tetragonal Ru₂Al₃ (I4/mmm, No. 139), one He atom captured by the Ru monovacancy / RPBE on rescaled r2SCAN geometries (remark: not checked against measurements) / log10 of the vacancy concentration per host atom required to trap 50% of the He at 100 °C -37.6 / log10 of the vacancy concentration per host atom required to trap 50% of the He at 400 °C -21.1 / log10 of the vacancy concentration per host atom required to trap 50% of the He at 800 °C -13.3